Calculated properties

## tungsten carbide WC [P-6m2, hexagonal], WC-type, uniaxial compression along [2-1-10], other stress components relaxed
r²SCAN results
remark: the structure may change to another form before the highest stress; past the first instability in r2SCAN
W-C bond length (most elongated or least shortened bond) under a compressive strain of 22%: 2.182 Å
W-C bond length (most elongated or least shortened bond) under a compressive strain of 23%: 2.205 Å
W-C bond length (most elongated or least shortened bond) under a compressive strain of 24%: 2.228 Å
W-C bond length (most elongated or least shortened bond) under a compressive strain of 26%: 2.254 Å
W-C bond length (most elongated or least shortened bond) under a compressive strain of 28%: 2.269 Å
W-C bond length (most elongated or least shortened bond) under a compressive strain of 30%: 2.304 Å

## Lu-substituted polar orthorhombic ZrO2 with Lu on 6.25% of cation sites and 1.56% of the O sites vacant to compensate it, -2% biaxial strain relative to the polar phase's (001) plane, lowest-energy orientation for this phase, one Zr30Lu2O63 SQS cell
LDA results
remark: not checked against measurements
pseudocubic short-axis length: 4.926 Å
intermediate pseudocubic lattice parameter: 5.111 Å
longest pseudocubic lattice parameter: 5.242 Å

## (Al, Mo) co-doped monoclinic HfO2 (P21/c) with 12.5% Al and 6.25% Mo on the cation sites, 0 GPa, Hf26Al4Mo2O64 quasirandom supercell, single configuration
HSE06 on r2SCAN+rVV10 geometries results
remark: not checked against measurements
energy difference from the polar Pca2_1 phase, E − E(Pca2_1): -78.7 meV per formula unit

## ZrO2 [Pca21], polar orthorhombic structure, axes b < c < a, in tension along [010], other stresses relaxed
GGA-PBEsol results
remark: the same calculation in r2SCAN missed its lab check
ideal tensile strength (ITS, first local maximum in true stress): 36.7 GPa

## the reaction SiH3Cl* → SiH2Cl* + H* on Ni/Si-terminated NiSi(111) precovered with 1.9 (EtCp) per nm², 1.54 nm² cell
harmonic transition-state theory on optB88-vdW//rev-vdW-DF2 results
remark: the same calculation in rev-vdW-DF2 missed its lab check on clean surfaces' barriers; an adsorbed state may be short-lived; no saddle, as the path falls straight to the products
log10(k_1/s⁻¹), forward step, T = 200 °C: 10.9
log10(k_1/s⁻¹), forward step, T = 300 °C: 11.2
log10(k_1/s⁻¹), forward step, T = 400 °C: 11.3

## t-phase ZrO2 (P42/nmc) with 6.25% Eu (cation-site basis) and 1.56% compensating O vacancies (O-site basis), 0 GPa, Zr30Eu2O63 quasirandom supercell, single configuration
r2SCAN+rVV10 results
remark: not checked against measurements
mean electronic dielectric constant: 5.06

## germanium impurity at the CSL Σ5 (210)[001] symmetric tilt boundary in fcc iridium, most stable site, solute coverage of 1 atom per 0.83 nm²
r²SCAN results
distance from the Ge solute to the nearest Ir atom: 2.37 Å
Q_Bader(Ge solute): 0.70 e
V_Vor(Ge solute): 15.0 Å3

## In-vacancy defect near the interface of pseudomorphically strained In0.5Ga0.5As on InP(001), 2.2 Å into the In0.5Ga0.5As from interface 1, at a site bonded to 4 As, Fermi level at the VBM of In0.5Ga0.5As, against tetragonal In
HSE results
remark: one site in one model; the defect moves or rebonds away from this site; not converged with the cell's size; a hybrid's energy for a metal is a doubtful reference; not checked against measurements
E_form(q = 0): 3.34 eV